DFT results

[transition-state theory on ωB97M-V//r2SCAN+rVV10] amorphous Si3N4 with 4.3 NH2 and 4.3 NH per nm², reaction Hhfac → hfac* + H* (by O-H scission, opening one of the surface's Si-N bonds; Hhfac = hexafluoroacetylacetone (enol)), 1.16 nm² cell, gas at 10 Pa (remark: r2SCAN+rVV10 missed its lab check on sticking probabilities; its edge-sharing tetrahedra may be unusually reactive; one patch of a glass that a learned potential made; the slab has a lower form; with estimated vibrations): log10 of the rate constant from the adsorbed state in s⁻¹ at 250 °C = 10.7